{"formula": "Pt2MoSi3", "sg": "Pmc21, no. 26", "case": "neutral interstitial boron atom, 24-atom cell, from the pure elements", "xc": "vdW-DF-cx", "remark": "doubtful: it includes the strain energy of another functional's geometry", "defect formation enthalpy ΔHf [eV]": 1.96}
{"formula": "Sn3TiS7Se", "sg": "Cm, no. 8", "case": "neutral missing tin atom (next to 6 S), 24-atom cell, from the pure elements", "xc": "PBEsol", "defect formation enthalpy ΔHf [eV]": 1.98}
{"formula": "ordered Sn0.125Si0.875", "sg": "Amm2, no. 38", "case": "neutral silicon antisite on the tin site, 32-atom cell, Sn-rich", "xc": "PET-OMat-S (machine-learned potential)", "defect formation enthalpy ΔHf [eV]": -0.78}
{"formula": "Ti2CN", "sg": "R-3m, no. 166", "case": "neutral interstitial oxygen atom, 28-atom cell, from the pure elements", "xc": "PBEsol", "remark": "doubtful: it includes the strain energy of another functional's geometry", "defect formation enthalpy ΔHf [eV]": 2.56}